zinc tin trioxide in C2/m was studied in r2SCAN (remark: doubtful), where its directionally averaged hole effective mass (harmonic mean) equals 2.966 mₑ.
Within PBE, ordered Mg0.5Zn0.5O in Cm is found to have a directionally averaged hole effective mass (harmonic mean) of 0.873 mₑ.
Within AM05, CdGa4MgO8 in F-43m (+1% uniaxial strain parallel to [110]) (remark: doubtful) is found to have a directionally averaged hole effective mass (harmonic mean) of 2.901 mₑ.
Measurements on GaP (F-43m) find a hole mass of 0.6 m_e (single value). zinc-blende gallium monophosphide was studied in TASK, where its directionally averaged hole effective mass (harmonic mean) equals 0.244 mₑ.
Within PBEsol+D3, GaAlS3 in Cm (remark: doubtful) is found to have a directionally averaged hole effective mass (harmonic mean) of 1.042 mₑ.
Within PBE, HfO6Sr2Ti in Amm2 ((001) in-plane biaxial strain of +0.75%) (remark: doubtful) is found to have a directionally averaged hole effective mass (harmonic mean) of 1.358 mₑ.
α-O8P2Sr3 in R-3m (under biaxial strain of +1.6% in the (0001) plane, other dimensions fixed) was studied in PBE, where its directionally averaged hole effective mass (harmonic mean) equals 2.124 mₑ, its energy relative to the unstrained structure equals 4.290 meV atom⁻¹ and its ⟨σ∥⟩ (tension positive) equals 3.304 GPa.
Within LDA, Na4SSe in P4/mmm (+1% biaxial strain in the (001) plane) (remark: doubtful) is found to have a directionally averaged hole effective mass (harmonic mean) of 0.746 mₑ.
BaBr3Cs in Pnma was studied in LDA, where its directionally averaged hole effective mass (harmonic mean) equals 1.519 mₑ.
Within PBEsol, ordered Sn0.5Ge0.5N in Ima2 ((001) in-plane biaxial strain of +0.5%) is found to have a directionally averaged hole effective mass (harmonic mean) of 0.558 mₑ, an energy relative to the unstrained structure of 0.338 meV atom⁻¹ and a ⟨σ∥⟩ (tension positive) of 1.173 GPa.
Within vdW-DF, BO4V in I-4 (-0.8% uniaxial strain parallel to [110]) (remark: doubtful) is found to have a directionally averaged hole effective mass (harmonic mean) of 2.888 mₑ.
Within PBEsol, cadmium zirconate in R3c (-1.5% uniaxial strain parallel to [1-100]) is found to have a directionally averaged hole effective mass (harmonic mean) of 2.243 mₑ, an energy relative to the unstrained structure of 1.759 meV atom⁻¹ and a uniaxial stress (tension positive) of -2.842 GPa.
rutile tin(IV) oxide was studied in LAK, where its directionally averaged hole effective mass (harmonic mean) equals 1.501 mₑ.
CsF4Sc in I-4m2 was studied in RPBE (remark: doubtful: it relaxed to a cell whose proportions differ from the given one's by over 8%), where its directionally averaged hole effective mass (harmonic mean) equals 6.465 mₑ.
Cd4Pb4S7Se in Cm was studied in LDA, where its directionally averaged hole effective mass (harmonic mean) equals 0.470 mₑ.
MgCdZn6O8 in Cm (+1% biaxial strain in the (001) plane, other dimensions held) was studied in PBEsol, where its directionally averaged hole effective mass (harmonic mean) equals 0.444 mₑ, its energy relative to the unstrained structure equals 2.180 meV atom⁻¹ and its ⟨σ∥⟩ (tension positive) equals 2.800 GPa.